When the (001) surface of TiGeSi (space group C2/c) (4.4 Å film) is calculated with LDA, the density of states within about 0.2 eV of the Fermi level is 0.721 states/eV per atom.

When neutral Ge on the Si site (Ge_Si) (next to 1 Ge and 3 Si) in Si7Ge (space group No. 215) (32-atom host supercell) is calculated with GGA-PBE, the calculated widest gap near the Fermi level is 0.512 eV and the calculated gap between filled and empty levels is 0.512 eV.